Computed values

Within r2SCAN+SOC, an In-on-Ge substitution in GeSi12C [No. 160] (1 in 4) is found to have a DOS near E_F (about ±0.4 eV) of 0.073 states/eV per atom.
Within HSE12s, the ordered Cs0.2Rb0.8Br(001) surface [No. 71] (12.2 Å film) is found to have an ionisation energy of 6.24 eV.
The (101) surface of TaRu2 [I41/amd] (7.6 Å film) was studied in r2SCAN+SOC, where its calculated band gap equals 0.00 eV.
ordered In0.5Ga2.5Sb1.5As0.5Bi [No. 25] was studied in BEEF-vdW (remark: doubtful: it includes the strain energy of another functional's geometry), where its ΔH_f equals -0.09 eV atom⁻¹.